When W2SSe3 [Cm] is calculated with rev-vdW-DF2, the energy relative to the ordered Imm2 structure is -1.170 meV/atom.
When antimony arsenide [Pmma] (Pmma order with 67% unlike pairs) is calculated with LDA (remark: doubtful: it includes the strain energy of another functional's geometry), the energy relative to the ordered Imm2 structure is 51.62 meV/atom.
We ran AM05 on SrMg2Ti2O7 [P1] (remark: doubtful: it includes the strain energy of another functional's geometry) and found that its energy relative to the ordered Imm2 structure is 30.89 meV/atom.
We ran PBE0 on Hg3S2Te [Cc] (Cc order) (remark: doubtful: it includes the strain energy of another functional's geometry) and found that its energy relative to the ordered Imm2 structure is -4.761 meV/atom.
We ran PBEsol on MgCd2Zn2O5 [P1] (Cm order) and found that its energy relative to the ordered Imm2 structure is 5.621 meV/atom.
We ran HSEsol on Nb2W2CN2 [C2] (C2 order) (remark: doubtful: it includes the strain energy of another functional's geometry) and found that its energy relative to the ordered Imm2 structure is -12.39 meV/atom.
When Pb4Se3Te [P2/c] is calculated with vdW-DF3-opt1 (remark: doubtful: it includes the strain energy of another functional's geometry), the energy relative to the ordered Imm2 structure is -9.983 meV/atom.
When SrPbHf2O6 [Pmma] (Pmma order with 33% unlike pairs) is calculated with TPSS (remark: doubtful: it includes the strain energy of another functional's geometry), the energy relative to the ordered Imm2 structure is 0.067 meV/atom.
We ran HSE06 on Y2Sc2InN5 [Immm] (remark: doubtful: it includes the strain energy of another functional's geometry) and found that its energy relative to the ordered Imm2 structure is 6.159 meV/atom.
We ran HISS on Sr4MgZn3Ge4 [C2/c] (remark: doubtful: it includes the strain energy of another functional's geometry) and found that its energy relative to the ordered Imm2 structure is -1.277 meV/atom.
We ran PBEsol on Na3BrI2 [Cc] (P1 order with 56% unlike pairs) and found that its energy relative to the ordered Imm2 structure is -0.582 meV/atom.
When ZrTiAs2Se2 [C2/c] is calculated with LDA (remark: doubtful: it includes the strain energy of another functional's geometry), the energy relative to the ordered Imm2 structure is 3.936 meV/atom.
We ran vdW-DF2 on Ti3Pt2NiSi3 [Cm] (remark: doubtful: it includes the strain energy of another functional's geometry) and found that its energy relative to the ordered Imm2 structure is 1.792 meV/atom.
We ran r2SCAN on Cd2HgMg2S4Se [C2] (C2 order with 50% unlike pairs) and found that its energy relative to the ordered Imm2 structure is 6.943 meV/atom.
When Cd2SnZn2Te5 [P1] (Cm order with 37% unlike pairs) is calculated with PET-MAD-S 1.6 (machine-learned potential), the energy relative to the ordered Imm2 structure is -13.74 meV/atom.
When CsRbNa2SeS [Pmm2] is calculated with PBEsol (remark: doubtful: it relaxed to a cell whose proportions differ from the given one's by over 8%), the energy relative to the ordered Imm2 structure is 1.617 meV/atom.